First-principles data

compound, space group, system, theory, remark, result
AgCu2PS4, Pmn21, "+1.6% biaxial strain in the (001) plane, other dimensions held", PET-OMat-S (machine-learned potential), -, E(ε) − E(0) 4.586 meV atom⁻¹; average in-plane stress (tensile positive) 2.338 GPa
ZrTa3SiGe3Te4, Cm, -, HSE12s, doubtful: it includes the strain energy of another functional's geometry, enthalpy of mixing ΔH_mix from the I4mm end members ZrTa3Si4Te4 and ZrTa3Ge4Te4 1.737 meV atom⁻¹